Cu2InSe3 (Cc)
functional: Boltzmann equation in the hybrid HSE06
relative coherence contribution to the lattice thermal conductivity at 300 K (BTE, HSE06): 2.46 %
mean fractional phonon linewidth ⟨Γ/ω⟩ at T = 300 K from HSE06: 2.0 %

Li3BiO4 (Pnma)
functional: DFT-HSE06
theoretical smallest direct band-gap energy Eg,dir: 2.95 eV